Compound, Space group, System, Theory, Remark, Result, measured
W2PtPd3, Pmm2, -, DFT (PBEsol), -, formation energy per atom -0.2 eV atom⁻¹, -
ordered PtSe1.8Te0.2, Cm, "two-dimensional crystal, 2L", r2SCAN+D3(BJ), -, calculated electronic band gap 0.5 eV, -
ordered Zr0.5Ti0.5V2Ge2, P4/m, -, DFT (r2SCAN), -, formation energy per atom -0.4 eV atom⁻¹, -
ScZr4N, P-1, "neutral native zirconium interstitial, 36-atom supercell, elemental reference states", DFT (r2SCAN), -, formation energy 2.7 eV, -
Rb2NaCrF6, Fm-3m, "(110) surface, 5.9 Å film", DFT (PBEsol), -, magnetic moment per atom 0.3 μB per atom, -
Hf2TiMoN2, Amm2, "substitutional phosphorus impurity at the nitrogen site (next to 4 Hf, 1 Mo and 1 Ti), 1/8 substitution", MS-PBEl, -, electronic density of states near the Fermi level (within about 0.4 eV) 0.555 states/eV per atom, -
CSn2Pb, Pmn21, -, DFT (r2SCAN), -, formation energy per atom 0.7 eV atom⁻¹, -
stibnite (Sb2S3), -, "substitutional bromine impurity at the sulfur site (3-fold site), 1/24 substitution", optB88-vdW, doubtful: it includes the strain energy of another functional's geometry, substitution energy 0.1 eV, -
Mg2C, Fm-3m, "(111) surface, 9.4 Å film", DFT (PBEsol), -, electron affinity (EA) 2.4 eV, -
Tl2TeCl4I2, I4/m, -, DFT (PBEsol), -, average volume per atom 32 Å^3/atom, -
Y8SiAs4S3, R-3m, "Bi substituting for As (site 1 of 2), 1 in 8", hybrid DFT (HSE06), -, electronic density of states near the Fermi level (within about 0.4 eV) 0.204 states/eV per atom, -
ZrPd2Au, I4/mmm, "(100)-oriented surface, d_slab = 6.0 Å", hybrid DFT (HSE06), doubtful: it includes the strain energy of another functional's geometry, specific surface energy 1.9 J m-2, -
BeCdSe2, Pmc21, "(010)-oriented surface, d_slab = 20.9 Å", hybrid DFT (HSE06), -, calculated electronic band gap 2.6 eV, -
ZrNbSb, Pnma, "(100)-oriented surface, d_slab = 7.3 Å", r2SCAN+SOC, -, electronic density of states near the Fermi level (within about 0.2 eV) 0.760 states/eV per atom, -
Ca3Lu4O9, R3, "substitutional sulfur impurity at the oxygen site (site 3 of 3), doped with 3.7% sulfur", hybrid DFT (HSE06), -, calculated widest gap in the density of states around E_F 4.787 eV; calculated highest occupied to lowest unoccupied eigenvalue gap 4.787 eV, -
Bi3InSe6, Cmc21, "Ga substituting for In, 1 in 4", DFT (r2SCAN), -, lattice parameter a 11.57 angstrom; unit cell dimension b 14.40 angstrom; length of lattice vector c 6.975 angstrom; avg. dopant–NN distance (4 neighbors) 2.422 angstrom; change in average atomic volume -0.095 %, -
AuSn3Sb, P21/c, -, hybrid DFT (HSE06), -, electronic density of states near the Fermi level (within about 0.4 eV) 0.366 states/eV per atom, -
Mg2GeO4, Fddd, "neutral magnesium vacancy, periodic cell with 28 atoms", hybrid DFT (HSE06), -, calculated widest gap in the density of states around E_F 4.003 eV; calculated highest occupied to lowest unoccupied eigenvalue gap 0.348 eV; total magnetic moment per cell 2 Bohr magnetons; maximum spin magnetic moment on a single atom 0.419 Bohr magnetons, "Mg2GeO4 (spinel, Fd-3m): optical gap 5.1 eV (film, spectroscopic ellipsometry)"
cubic CdSe, F-43m, -, DFT (r2SCAN), -, directionally averaged hole effective mass (harmonic mean) 0.228 m0, CdSe (P63mc): hole mass 0.6 m_e (density-of-states)
KTl, P63/mmc, -, PET-OMat-S (machine-learned potential), -, average volume per atom 42 Å^3/atom, -
CsY2F7, Cmmm, "neutral fluorine vacancy (site 1 of 3), 40-atom supercell, elemental reference states", DFT (r2SCAN), -, formation energy 6.8 eV, -
SrMg2Ir2, I4/mmm, "(100) surface, 10.9 Å film", hybrid DFT (HSE06), -, calculated electronic band gap 0.0 eV, -
BaMgAu2Zn, -, "(100)-cut slab, ~9 Å thick, outermost Au replaced by Cd", DFT (PBEsol), -, electron work function 3.2 eV, -
NiGaO3, -, "(001)-cut slab, ~9 Å thick ({0001} of the parent hexagonal lattice), outermost Ga replaced by Al", SCAN+rVV10, -, electron affinity (EA) 6.1 eV, -